HfO$_{2}$ in the tetragonal P42/nmc structure with Ho replacing 6.25% of the cations, charge-balanced by vacancies on 1.56% of the O sites, relaxed lattice parameters and positions (zero stress), one Hf$_{30}$Ho$_{2}$O$_{63}$ SQS, no configurational averaging by r²SCAN+rVV10 -> mean Born charge of holmium 3.98 e, mean Born charge of hafnium 5.25 e, mean Born charge of oxygen -2.63 e